{"compound": "ZnGa2TeSe3", "space_group": "P1, triclinic", "method": "r2SCAN and r2SCAN+rVV10", "static ε_r": 10.4}
{"compound": "MnFeGaO4", "space_group": "Imma", "method": "r2SCAN+U and HSE06", "static ε_r": 13.3}
{"compound": "TiBr3", "space_group": "P-1, triclinic", "method": "r2SCAN+U+rVV10 and HSE06", "static ε_r": 6.8}
{"compound": "Nd4O4Se3", "space_group": "Amm2", "method": "r²SCAN", "static ε_r": 21.0}
{"compound": "La6Al2SiS14", "space_group": "P3", "method": "r²SCAN", "static ε_r": 16.3}
{"compound": "AgSbS3", "space_group": "R-3, rhombohedral", "method": "r2SCAN and r2SCAN+rVV10", "static ε_r": 14.7}
{"compound": "AgBS2", "space_group": "R3c, rhombohedral", "method": "r²SCAN", "static ε_r": 6.6}
{"compound": "Y2VO4(PO4)", "space_group": "I-4m2", "method": "r²SCAN", "static ε_r": 10.0}
{"compound": "Sc2Te3", "space_group": "P2_1/m, monoclinic", "method": "r2SCAN and r2SCAN+rVV10", "static ε_r": 19.1}
{"compound": "MgSnAsP", "space_group": "Cc, monoclinic", "method": "r2SCAN and r2SCAN+rVV10", "static ε_r": 11.3}
{"compound": "SnTaV3O12", "space_group": "R3c, rhombohedral", "method": "r²SCAN", "static ε_r": 15.4}
{"compound": "Cs2NaAu3(CN)6", "space_group": "P6_3/mmc, hexagonal", "method": "r²SCAN", "static ε_r": 5.3}
{"compound": "GdAlO3 perovskite", "space_group": "Pnma", "method": "PBEsol", "static ε_r": 19.9, "expt.": "static permittivity 19.5 (orthorhombic, microwave frequencies)"}
{"compound": "CaHfF6", "space_group": "Fm-3m", "method": "r²SCAN", "static ε_r": 5.2}
{"compound": "K2MnSe2", "space_group": "Ibam, orthorhombic", "method": "r2SCAN+rVV10 and HSE06", "static ε_r": 6.9}
{"compound": "Ca8N4Se", "space_group": "F-43m", "method": "r²SCAN", "static ε_r": 15.5}
{"compound": "BaMgCoF6", "space_group": "C2/c", "method": "r2SCAN+U and HSE06", "static ε_r": 7.2}
{"compound": "ScBr3", "space_group": "R-3, rhombohedral", "method": "r2SCAN and r2SCAN+rVV10", "static ε_r": 7.3}
{"compound": "Ba4HfO6", "space_group": "R-3c, rhombohedral", "method": "r²SCAN", "static ε_r": 24.7}
{"compound": "C-type Gd2O3", "method": "PBEsol", "static ε_r": 15.5, "expt.": "static permittivity 14 (cubic anti-bixbyite)"}
{"compound": "NiCr2GeO6", "space_group": "R3, rhombohedral", "method": "r2SCAN+U and HSE06", "static ε_r": 10.5}
{"compound": "Ba3Ca2Si2N6", "space_group": "C2/c, monoclinic", "method": "r²SCAN", "static ε_r": 17.6}
{"compound": "NbCl4", "space_group": "C2/m, monoclinic", "method": "r2SCAN and r2SCAN+rVV10", "static ε_r": 7.2}
{"compound": "LaTaN3", "space_group": "Cm, monoclinic", "method": "r²SCAN", "static ε_r": 34.6}
{"compound": "MgRh2Se4", "space_group": "Fd-3m, cubic", "method": "r²SCAN", "static ε_r": 13.4}
{"compound": "ZnInGaTe2Se2", "space_group": "C2", "method": "r2SCAN and r2SCAN+rVV10", "static ε_r": 10.9}
{"compound": "InAsO4·H2O", "space_group": "P-1", "method": "r²SCAN", "static ε_r": 7.9}
{"compound": "La6WO12", "space_group": "R-3, rhombohedral", "method": "r²SCAN", "static ε_r": 26.1}
{"compound": "ordered SiSe0.5S1.5", "space_group": "Cm, monoclinic", "method": "r2SCAN and r2SCAN+rVV10", "static ε_r": 5.3}
{"compound": "Y2Se2S", "space_group": "Cmcm, orthorhombic", "method": "r²SCAN", "static ε_r": 18.2}
{"compound": "RbCdCl3", "space_group": "Pnma", "method": "r2SCAN and r2SCAN+rVV10", "static ε_r": 6.6}
{"compound": "ordered BaSe1.5S0.5", "space_group": "P1, triclinic", "method": "r2SCAN and r2SCAN+rVV10", "static ε_r": 10.5}